DFT results

aluminium nitride, complex formed by an oxygen substitutional on nitrogen and an oxygen substitutional on nitrogen (O_N–O_N), charge +1, spin 1/2, about Cs symmetry, nucleus: N with 4 Al at 1.88 Å, 3.59 Å from the atom with the most spin
functional: r2SCAN on HSE06 geometries
remark: this charge is never the stable one; in a test radical the isotropic part was over 25% off the all-electron value
isotropic ¹⁴N hfcc: 39.8 MHz
¹⁴N anisotropic hyperfine constant b (A∥ = a + 2b): 3.19 MHz

gallium mononitride, mercury substitutional on gallium (Hg_Ga), charge 0, spin 1/2, about Cs symmetry, nucleus: N with 3 Ga at 1.94 to 1.95 Å and 1 Hg at 2.32 Å, with the most spin
functional: HSE06
isotropic ¹⁴N hfcc: 23.7 MHz
¹⁴N anisotropic hyperfine constant b (A∥ = a + 2b): 28.5 MHz
CQ(¹⁴N): 4.24 MHz
electric field gradient asymmetry parameter: 0.03
net unpaired spin inside the atomic Voronoi polyhedron: 0.589 electrons
PAW-sphere s spin population of the atom: 0.016 electrons

hexagonal boron nitride, complex formed by a missing boron atom and an oxygen substitutional on nitrogen (v_B–O_N), at the measured lattice, charge 0, spin 1, about C2v symmetry, nucleus: N with 2 B at 1.40 Å, with the most spin, mean of 2 alike
functional: PBEsol on HSE06 geometries
isotropic ¹⁴N hfcc: 31.0 MHz
¹⁴N anisotropic hyperfine constant b (A∥ = a + 2b): 19.0 MHz
CQ(¹⁴N): 3.87 MHz
net unpaired spin inside the atomic Voronoi polyhedron: 0.785 electrons